Calculations on CaFeCoSb2 [I-4m2, No. 119] with PBE (remark: not the ground state) yield a cell volume per atom of 20.7 Å³ per atom.
With PBEsol, we obtain for CdZnS2 [P-6m2, No. 187] (initial space group Amm2) a cell volume per atom of 21.5 Å³ per atom.
Calculations on a nanosheet of BaSiCS (at the lattice parameters of PbSiCS) with PBEsol (remark: doubtful) yield an electron affinity χ of 4.57 eV.
Calculations on TlIn2P3 [P3m1, No. 156] with PBE+D3(BJ) yield a lowest zone-centre optic mode frequency (negative when imaginary) of 34.18 cm-1.
Calculations on W2MnGa12 [Cm, No. 8] with PBE yield a total magnetic moment per atom of 0.00 μB per atom.
With LDA, we obtain for Chevrel Mo6LiS8 an enthalpy of formation of -1.03 eV/atom.
With GFN1-xTB (tight binding), we obtain for Al4PAs3 [Amm2, No. 38] a lowest zone-centre optic mode frequency (negative when imaginary) of 47.89 cm-1.
Calculations on HfTaCSi [R3m, No. 160] with PET-OMat-S (machine-learned potential) yield a bulk modulus B of 178 GPa.
With PBEsol, we obtain for InGa2AlO6 [R3, No. 146] (uniaxial strain ε = +0.5% along [1-100]) an electron effective mass m* of 0.24 m₀.
With PBEsol, we obtain for Mo3CrN4 [P-3m1, No. 164] (uniaxial strain ε = -0.8% along [1-100]) an a of 2.783 angstrom, a unit-cell parameter c of 11.02 angstrom, a crystallographic density D_x of 8.850 g/cm³, an average distance from each atom to its closest neighbor of 2.102 angstrom, a minimum first-shell distance around N of 2.023 angstrom and a first-shell N bond distance (max.) of 2.154 angstrom.
With GW (G0W0@PBE), we obtain for In2AlP3 [I-4m2] a calculated band gap of 1.79 eV.
Calculations on SiZr2GeO8 [Pmm2, No. 25] with HSE06@PBE yield a calculated band gap of 3.11 eV.
Calculations on WNbCSi [R3m, No. 160] with r2SCAN yield a DOS within ~0.2 eV of E_F of 0.746 states/eV per atom and a mean magnitude of the group velocity on the Fermi surface of 4.055 10⁵ m/s.
With PBEsol, we obtain for Ta2Nb2As4SbP3 [Cm, No. 8] (biaxial ε_∥ = -1.5%, (010) plane) a cell volume per atom of 17.2 Å³ per atom.
Calculations on NaLiNb2O6 [R3, No. 146] (biaxial ε_∥ = +1.2%, (0001) plane) with PBEsol yield a cell volume per atom of 11.5 Å³ per atom.
Calculations on GeTi2O6 [C2, No. 5] with PBE yield a G_Hill of 14.72 GPa, a Hill-averaged Young's modulus of 29.82 GPa, a polycrystalline Poisson's ratio ν (Hill average) of 0.013, a longitudinal sound speed in the polycrystalline material of 3.336 km/s and a S-wave velocity of the polycrystalline material of 2.344 km/s.
Calculations on 6R-CaGe2 with PBEsol yield an electronic DOS g(E_F) of 0.155 states/eV per atom.
Calculations on GaP [R-3m, No. 166] (-2.4% biaxial (10-10) strain at constant perpendicular cell length) with LDA yield a calculated band gap of 0.57 eV. As measured, unstrained GaP (zincblende, F-43m) has a band gap of 2.25 eV (300 K).
With PBE+D3(BJ), we obtain for TaPt3S2Se6 [Pm, No. 6] (biaxial ε_∥ = +2%, (010) plane) a DOS within ~0.4 eV of E_F of 0.244 states/eV per atom, an energy relative to the unstrained structure of 5.257 meV atom⁻¹ and a direction-averaged in-plane stress σ_ip (positive for tension) of 2.003 GPa.
With WC, we obtain for TaMoP2Cl2 [P-6m2, No. 187] a calculated band gap of 0.00 eV.
With WC, we obtain for a nanosheet of InSbSeTe2 (at the lattice parameters of BiSbSeTe2) (remark: doubtful) an electron affinity χ of 4.93 eV.
Calculations on TiNbCo4Al2 [R-3m, No. 166] with PBEsol (remark: doubtful: it includes the strain energy of another functional's geometry) yield an enthalpy of formation of -0.52 eV/atom.
With PBEsol, we obtain for ScV [R-3m, No. 166] (remark: doubtful) an electronic DOS g(E_F) of 1.457 states/eV per atom and a mean magnitude of the group velocity on the Fermi surface of 3.251 10⁵ m/s.
Calculations on PdCd3 [Pm-3m, No. 221] with LDA yield a cell volume per atom of 17.3 Å³ per atom.